Zn7MgSe8 (F-43m), P_Zn center, an ordered alloy, on the 24g site with 4 Se neighbours at a mean 2.46 Å | HSE06 | r_min(P–Se), charge state q = 0: 2.41 Å | off-centre displacement of the P atom at charge 0: 0.75 Å | r_min(P–Zn), charge state q = -1: 2.40 Å | off-centre displacement of the P atom at charge -1: 0.85 Å
rock-salt PbSe (Fm-3m), P_i center | r2SCAN+rVV10 (remark: this charge state isn't settled) | r_min(P–Se), charge state q = +3: 2.24 Å | r_min(P–Se), charge state q = 0: 2.18 Å | r_min(P–Se), charge state q = -1: 2.20 Å
Zn3MgSe4 (P-43m), P_Mg center, an ordered alloy | r2SCAN | r_min(P–Se), charge state q = +3: 2.27 Å | off-centre displacement of the P atom at charge +3: 0.03 Å | r_min(P–Se), charge state q = +2: 2.42 Å | off-centre displacement of the P atom at charge +2: 0.01 Å | r_min(P–Se), charge state q = +1: 2.53 Å | off-centre displacement of the P atom at charge +1: 0.00 Å
MgZnSe2 (P-4m2), P on Mg's site, an ordered alloy | r2SCAN+rVV10 | r_min(P–Se), charge state q = +3: 2.26 Å | off-centre displacement of the P atom at charge +3: 0.01 Å | r_min(P–Se), charge state q = 0: 2.41 Å | off-centre displacement of the P atom at charge 0: 1.11 Å | r_min(P–Se), charge state q = -1: 2.43 Å | off-centre displacement of the P atom at charge -1: 0.92 Å